Computed values

We ran r2SCAN on NdPd₂Ge₂ (I4/mmm) and found that its formation energy is -0.86 eV per atom.
When ordered Sn₀.₅Ge₀.₅Bi₂Se₄ (R3m) is calculated with PBEsol, the formation energy is -0.26 eV per atom.